Calculated properties

Calculations on the Σ3 (111) symmetric tilt grain boundary about the [1-10] axis in CsCl-type RuAl, with Sn substituting for Ru (areal solute density 1.62 atoms/nm²) with r2SCAN (remark: the solute's site lies off the boundary plane) yield a shortest Sn-Ru distance of 2.50 Å, a shortest Sn-Al distance of 2.69 Å, a Bader charge of the Sn solute of -0.45 e and an expansion normal to the boundary, relative to the clean one of 0.13 Å.